When GaAl2As3 (space group P3m1) (under biaxial strain of +1.2% in the (0001) plane) is calculated with r2SCAN, the harmonic mean of the directional hole effective masses is 0.242 mₑ, the strain-induced change in total energy is 3.403 meV atom⁻¹ and the half-trace of the in-plane stress tensor (compression negative) is 1.987 GPa.